We ran r2SCAN+U+rVV10 on RbBa2Cr2Cl11 (rubidium barium chromium chloride) in I4/mmm and found that its distance to the next valence band of its spin is 0.00 eV.